Computed values

| formula | space group | system | theory | remark | result |
|---|---|---|---|---|---|
| beta-Mg2P2O7 | #12 | - | DFT-LDA | doubtful: it includes the strain energy of another functional's geometry | formation energy per atom -2.76 eV atom⁻¹ |
| MnFeCo6 | P4/mmm | - | PET-OMat-S (machine-learned potential) | - | elastic constant C44 126.2 GPa; VRH Poisson's ratio 0.155; longitudinal sound speed in the polycrystalline material 4.801 km/s; polycrystalline shear wave velocity 3.067 km/s; elastic-constant Debye temperature T_D 451.7 K |
| pyrite-type NiAs2 | Pa-3 | - | DFT-LDA | - | density of electronic states g(E) within roughly 0.4 eV on either side of the Fermi level 0.260 states/eV per atom; energy difference ΔE with respect to the C2/c phase -140.9 meV per atom |
| LuZnTlC2 | #115 | - | SevenNet-0 (machine-learned potential) | - | G_VRH 34.04 GPa; Hill Young's modulus E_H 89.75 GPa; elastic constant C11 140.0 GPa; elastic constant C12 75.92 GPa; elastic constant C13 49.74 GPa; elastic constant C33 118.7 GPa |
| NiCuIn3 | #156 | - | GGA-PBE | - | mass density 8.140 g/cm3; mean NN distance 2.669 Å; length of lattice vector a 4.529 Å; lattice parameter c 5.359 Å; average distance from the In site to its first coordination shell 2.981 Å |
| KLiSe | P4/nmm | -0.8% uniaxial strain along [100] | HSE06 hybrid DFT | - | computed lowest direct band-gap energy E_dir 3.652 eV |
| Zn2GeSiN4 | #7 | biaxially strained by +1.5% in the (010) plane | GGA-PBEsol | - | average electron effective mass 0.25 m_0 |
| Zn6CN2Te | Pmn21 | +3.6% biaxial strain in the (100) plane | PET-MAD-S 1.6 (machine-learned potential) | - | V/N 19.1 A^3/atom |